compound & space group & system & method & remark & result \\
\hline
H2O on the mixed aluminum/rhodium-terminated RhAl (110) surface & - & - & r²SCAN+rVV10//rev-vdW-DF2 & the same calculation in rev-vdW-DF2 missed its lab check on binding energies & harmonic Gibbs free energy of adsorption at 10 Pa and 200 °C 0.48 eV; harmonic Gibbs free energy of adsorption at 10 Pa and 300 °C 0.69 eV; harmonic Gibbs free energy of adsorption at 10 Pa and 400 °C 0.90 eV \\
individual zinc atom adsorbed on Si(111) whose outermost atoms are each terminated by one hydrogen atom & - & - & rev-vdW-DF2 & the same calculation in r2SCAN+rVV10 missed its lab check on barriers & ΔE_hop, easy direction 0.006 eV \\
indium-doped tetragonal ZrO2 (space group P42/nmc) with In on 6.25% of its cation sites and compensating vacancies on 1.56% of its O sites & - & in-plane lattice fixed to the polar phase's (001) plane at -2% biaxial strain, most stable orientation of this phase, one Zr30In2O63 special quasirandom structure & r²SCAN & the same calculation in r2SCAN+rVV10 missed its lab check & mean static relative permittivity at constant strain 41.4; static permittivity normal to the film at fixed strain, with its fourfold axis in the film's plane 57.4; smallest principal static relative permittivity, strain-clamped 19.1; intermediate principal value of the clamped static dielectric tensor 47.0; largest principal static dielectric constant at fixed strain 58.1 \\
the gas-phase reaction InMe2Cl → InMeCl + Me & - & - & PBE0-D3(BJ) & - & In-C bond length to the leaving ligand in the reactant 2.135 angstrom; overall Wiberg-Mayer bond order between the leaving ligand and the rest of the complex 0.86; inverse compliance constant of the breaking bond 200 N/m; net Bader charge on the leaving group in the reactant -0.33 e; electronic dissociation energy with fragments kept at their geometries in the reactant 299 kJ/mol \\
single gas-phase pair of neutral F and K atoms & - & lowest state found, E(AB) − E(A) − E(B) & scalar-relativistic PBE0 & not checked against measurements & interatomic potential energy U(r) at r = 0.125 Å 8770.8 eV; interatomic potential energy U(r) at r = 0.15 Å 6457.1 eV; interatomic potential energy U(r) at r = 0.2 Å 3787.7 eV; interatomic potential energy U(r) at r = 0.25 Å 2376.4 eV; interatomic potential energy U(r) at r = 0.3 Å 1579.7 eV; interatomic potential energy U(r) at r = 0.35 Å 1107.2 eV \\
pristine m-HfO2(001) & - & ordered monolayer of the phosphonic acid C4H11O3P (R-PO(OH)2 → RPO3H* + H*, R = butyl, H* on a surface anion), Γ = 2.53 molecules nm⁻², 2/cell & rev-vdW-DF2 & not checked against measurements; protons moved, so the layer isn't quite the equation's product; includes a rearrangement of the surface & energy of reaction per attached molecule starting from the unfunctionalised substrate and the gas (negative if downhill) -4.01 eV; ΔE_rxn per unit area (vs uncoated surface + gas, negative if exothermic) -10.1 eV/nm² \\
parallel-stacked bilayer WS2 along the AbA BcB → AbA CaC sliding path & - & under a normal load of 2 GPa, stacking sequence read from the bottom, uppercase = anion & HSE06-D3(BJ) on r²SCAN+rVV10 geometries & not checked against measurements & change in the electrostatic potential rise from the vacuum below to the vacuum above 150.9 mV; switchable P_2D (half the absolute change in vertical dipole per area) 0.668 pC/m \\
Σ15 (5-12)[11-2] symmetric tilt grain boundary in fcc Cu & - & - & GGA-PBEsol & not checked against measurements & work of separation 3.00 J m⁻² \\
surface reaction CoCl(ads) + H(ads) → Co(ads) + HCl(ads) on CoAl(110), Al/Co-terminated & - & - & optB88-vdW//rev-vdW-DF2 & this method puts whole depositions too far uphill; the program warned about an electronic state & reaction energy for separately adsorbed reactants and products 1.97 eV \\
In & I4/mmm & (100) cleavage, body-centred tetragonal structure, cut between atomic planes 1.61 Å apart & r²SCAN & not checked against measurements; in r2SCAN the structure is unstable, or nearly so, even before it's strained & relaxed cleavage energy (sum over both faces, 1×1 cell) 0.760 J m⁻²; rigid W_sep (both faces together, unrelaxed) 0.795 J m⁻²; theoretical cohesive strength for rigid-block separation 3.94 GPa; critical opening δ_c at peak cohesive stress 0.56 angstrom; unrelaxed cleavage energy per broken bond 0.13 eV \\
gas-phase dissociation TeCl(SMe)⁻ → Te(SMe)⁻ + Cl & - & - & ωB97M-V//ωB97X-D3(BJ) & not checked against measurements & energy of dissociation at 0 K 2.49 eV \\
zinc-blende BP & F-43m & fluorine in an interstitial position (F_i), q = +1, n_def = 1 × 10²⁰ cm⁻³, no scattering by free carriers & r²SCAN + T-matrix and Boltzmann transport & this method missed its lab check on dopants that give free carriers; rough, as an atom is too loosely held to be harmonic; its structure depends on the supercell's size & lattice contribution to the thermal conductivity at 200 K 407 W/(m·K); lattice contribution to the thermal conductivity at 400 K 182 W/(m·K); lattice contribution to the thermal conductivity at 600 K 124 W/(m·K) \\